Computed values

DFT-r2SCAN predicts that Ga2Na2GeS6 (space group Fdd2) has a maximum phonon wavenumber of 418 cm-1 and an ω_LO,max at Γ of 417 cm-1.
r2SCAN+rVV10 predicts that ZrMgBa2Se5 (space group Cmc21) (at 300 K) has a median velocity of phonons carrying heat along the worst-conducting direction of 1.7 km/s and a τ_median of heat carriers along the axis of smallest κ of 13 ps.
DFT-r2SCAN gives C12H6N2O4Pb (space group Pmn21) (remark: signs depend on the cell's orientation) a NLO coefficient d33 of 3.92 pm/V, a NLO coefficient d31 of -2.35 pm/V and a NLO coefficient d32 of -1.49 pm/V.
r2SCAN + spin-orbit coupling gives holes in NdTlSe2 (space group R-3m) a peak τ-scaled power factor σS²/τ at room temperature of 2.2 ×10¹⁰ W/(m K² s), a peak τ-scaled power factor σS²/τ at 600 K of 6.2 ×10¹⁰ W/(m K² s) and a peak τ-scaled power factor σS²/τ at 900 K of 13 ×10¹⁰ W/(m K² s).